Within r2SCAN+U, tetragonal LaNpO4 (P4/mmm) (remark: the magnetic order is undecided) is found to have a magnetization M of 0.33 μB/atom.
Zn3BeAl8O16 (P63mc) was studied in an optimally tuned hybrid with spin-orbit coupling, where its calculated VBM–CBM gap equals 7.83 eV.
Within r²SCAN, NiCuAl3 (Cmcm) (spin-orbit: if heavy) is found to have a r2SCAN electron-phonon resistivity at room temperature in the lowest-resistivity direction, including any SOC correction of 6.29 μΩ·cm, a maximum-to-minimum directional resistivity ratio from r2SCAN with any spin-orbit coupling correction of 1.27, a Ziman resistivity ρe-ph at T = 77 K of 0.69 μΩ·cm, a temperature coefficient of the phonon-limited resistivity at room temperature (r2SCAN, with any spin-orbit correction) of 0.399 % per K, a Drude relaxation time at room temperature (r2SCAN, with any spin-orbit correction) of 23.9 fs and an ωp (r2SCAN + SOC correction, if any) of 5.43 eV.
trigonal CuHf3ScTe2Zr2 (P3121) was studied in r2SCAN+rVV10, where its formation enthalpy equals -0.59 eV/atom.
Within r2SCAN+rVV10, tetragonal AgBi8Cu7O8S8 (P-4m2) is found to have a mass density of 8.44 g/cc, an E_compound − E_competing phases of 9 meV per atom and an E_coh per atom of 3.92 eV/atom.
HfMo2 (Fd-3m) was studied in G0W0 from r2SCAN, where its G0W0 electron lifetime at 2 eV equals 11.1 fs, its hot-electron inelastic mean free path at 2 eV calculated with G0W0 equals 3.5 nm, its hot-electron inelastic mean free path at 5 eV calculated with G0W0 equals 0.6 nm, its G0W0 quasiparticle lifetime of holes 2 eV below the Fermi level equals 6.9 fs and its hot-hole inelastic mean free path λh at 2 eV from one-shot GW equals 2.0 nm.
Within r²SCAN, orthorhombic Pr2Sn4Zn (Pnma) (remark: 4f moments left out) is found to have a magnetization M of 0.00 μB/atom.
The (010) surface of Pb3Bi2Te6 (Fddd) was studied in r2SCAN+rVV10, where its E_surf equals 0.33 J m⁻².
Al7Si2P7 (R3m) was studied in r²SCAN, where its shear elastic modulus equals 52 GPa and its Young's modulus equals 131 GPa.
Within r²SCAN, monoclinic Pt6Sb6Y2Zr3 (Cm) is found to have a mass density of 9.80 g/cc, an E_compound − E_competing phases of 16 meV per atom and an E_coh per atom of 5.51 eV/atom.
trigonal Ga9N7O (P3m1) was studied in r²SCAN, where its calculated VBM–CBM gap equals 0.00 eV.
Within HSE06+D3, InAlTe2 (I-42d) is found to have a calculated direct band gap of 1.97 eV, a mass density of 5.09 g/cc and an E_compound − E_competing phases of 101 meV per atom.
The (112) surface of Ir3ZnGa4 (P-4n2) was studied in r²SCAN, where its E_surf equals 1.55 J m⁻².
orthorhombic CrMnSi4 (Cmmm) was studied in r²SCAN, where its magnetization M equals 0.00 μB/atom.
monoclinic BrCl5Rb2 (P21/m) was studied in r²SCAN, where its shear elastic modulus equals 5 GPa and its Young's modulus equals 13 GPa.
Within r2SCAN+rVV10, rhombohedral GeSnTe2 (R3m) (temperature: 300) is found to have a largest principal value of the r2SCAN BTE lattice thermal conductivity tensor at room temperature of 2.02 W/m·K, an isotopically pure average lattice thermal conductivity at room temperature (r2SCAN, BTE) of 1.83 W/m·K, a τ_4ph⁻¹/τ_tot⁻¹ for heat-carrying modes (r2SCAN-BTE, T = 300 K) of 17.0 %, a phonon MFP at 50% of cumulative κL at room temperature from the Boltzmann transport equation with r2SCAN of 7.4 nm, a r2SCAN phonon thermal conductivity in the a direction at room temperature from Boltzmann transport theory of 2.02 W/m·K and a lattice thermal conductivity along the b axis at room temperature (BTE, r2SCAN) of 2.02 W/m·K.
Within r2SCAN, without spin-orbit coupling, over all directions, monoclinic Ca2FGa2GeInO12Si2 (P21/m) is found to have an electron effective mass m* of 0.47 m_0.
Sn4AsP3 (R-3) (temperature: 600, bands: hse06, carriers: holes, doping: 19) was studied in r2SCAN's bands fitted to HSE06's (with spin-orbit coupling), where its bandgap of the input band structure (HSE06 with SOC) equals 0.69 eV.
The (11-20) surface of InGaS2 (P63mc) was studied in r2SCAN+rVV10, where its E_surf equals 0.84 J m⁻².
rhombohedral AlB4Mg2O (R-3m) (spin-orbit: if heavy) was studied in r²SCAN, where its r2SCAN electron-phonon resistivity at room temperature in the lowest-resistivity direction, including any SOC correction equals 3.45 μΩ·cm, its maximum-to-minimum directional resistivity ratio from r2SCAN with any spin-orbit coupling correction equals 287.03, its Ziman resistivity ρe-ph at T = 77 K equals 0.10 μΩ·cm, its temperature coefficient of the phonon-limited resistivity at room temperature (r2SCAN, with any spin-orbit correction) equals 0.644 % per K, its Drude relaxation time at room temperature (r2SCAN, with any spin-orbit correction) equals 57.3 fs and its ωp (r2SCAN + SOC correction, if any) equals 4.07 eV.
Within r2SCAN+rVV10, tetragonal Bi5Cl4IO5 (P4/ncc) is found to have a formation enthalpy of -1.40 eV/atom.
Ag2Mg2Fe(AsO4)3 (C2/c) was studied in r2SCAN+U, where its bulk modulus B0 equals 117 GPa.
CuAsSe (Pnma) was studied in r²SCAN, where its shear elastic modulus equals 27 GPa and its Young's modulus equals 71 GPa.
Within optB86b-vdW, hexagonal Ag2Ti (P6/mmm) is found to have a magnetization M of 0.00 μB/atom.